{"compound": "orthorhombic Cs₂LiMnO₄", "space_group": "Cmc2₁", "method": "r2SCAN meta-GGA", "largest local spin magnetic moment μ_spin [μB]": 1.548}